Computed values

LAK predicts that SnGe4C (I-4m2) (remark: doubtful: it includes the strain energy of another functional's geometry) has an energy of formation of 0.57 eV per atom. DFT-PBEsol predicts that NbZr$_2$CN$_2$ (#107) has a lowest optical phonon at the zone centre (negative if imaginary) of 163.1 cm⁻¹. DFT (r2SCAN) predicts that CdHgS2 (P-4m2) has a calculated band gap of 0.65 eV. Experiment gives Cd (P63/mmc) a = 2.98, c = 5.62 Å (hexagonal) and a density of 8.64 g/cm³ (given as specific gravity). DFT-PBEsol predicts that hcp cadmium metal has a lattice constant a of 2.959 Å, a lattice constant c of 5.541 Å, a density of 8.887 g/cm³, a mean distance to the nearest neighbour of 2.959 Å and a mean distance from Cd to its 12 nearest neighbours of 3.107 Å.